DFT results

1. CsFe2SiAs in I4mm: MACE-MPA-0 (machine-learned potential) lowest zone-center optical phonon frequency (negative if imaginary) 63.63 cm-1
2. GaS, sheet: HSE06@PBE IP 6.74 eV
3. ordered Cd0.8Hg0.2S in I-4m2: PET-OMAD-S (machine-learned potential) Voigt–Reuss–Hill shear modulus 16.18 GPa, isotropic Young's modulus in the Voigt–Reuss–Hill (VRH) scheme 44.54 GPa, elastic stiffness coefficient c11 87.41 GPa, elastic stiffness coefficient c12 38.57 GPa, elastic stiffness coefficient c13 54.04 GPa, elastic stiffness coefficient c33 71.14 GPa
4. NiZnGa4 in C2/m: GGA-PBEsol theoretical bandgap energy 0.00 eV
5. TiPdSi2(0 1 0) surface in Pmc21, film 9.5 angstroms in thickness: optB88-vdW (remark: doubtful: it includes the strain energy of another functional's geometry) γ_surf 1.50 J/m2
6. Mg2SnGeO6 in R3: GGA-PBEsol elastic stiffness coefficient c33 298.6 GPa, elastic stiffness coefficient c44 100.9 GPa, Voigt-Reuss-Hill Poisson ratio ν_VRH 0.266, longitudinal wave velocity of the polycrystalline aggregate 7.643 km s⁻¹, transverse wave speed cT in a polycrystalline solid 4.314 km s⁻¹, θD from elastic constants 655.2 K
7. hexagonal Y2O2S(11-20) surface, film 3.8 angstroms in thickness: GGA-PBEsol average nearest-neighbour interatomic distance 2.209 Å, film thickness (nucleus to nucleus) 2.078 Å, shortest interatomic contact 2.075 Å
8. InScN2 in P3m1, (11-20) surface, 3.5 Å film: AM05 IP 4.25 eV
9. Co4SiGe3 in R3, Sb substituting for Si, 1 in 4: GGA-PBE energy of substitution 1.84 eV
10. ordered Ta0.5Nb0.5N in P-6m2: GGA-PBEsol mean atomic volume 10.4 Å3/atom
11. InSbSe3 in R3m, sheet, number of layers: 2: rVV10 (remark: doubtful) electron affinity χ 4.81 eV
12. pyrite-type CuSe2(1 1 0) surface, film 8.7 angstroms in thickness: GGA-PBE work function 5.20 eV
13. Sc4Al3Ru in Im-3m: PET-OMat-S (machine-learned potential) E_form -0.50 eV per atom
14. Hg, (101) film, approximately 12 Å thick, with Cd on the outermost Hg sites: GGA-PBE (remark: doubtful) work function 3.79 eV
15. luzonite-type In0.25Ga0.75N: GGA-PBE mean atomic volume 12.8 Å3/atom
16. Ge2Sb2Se5 in Cm: GGA-PBEsol cell parameter a 12.55 Å, cell parameter along the b axis 5.651 Å, length of lattice vector c 8.902 Å, ρ 5.686 g/cm3, average nearest-neighbour interatomic distance 2.631 Å, average nearest-neighbor distance around Sb (CN = 6) 2.855 Å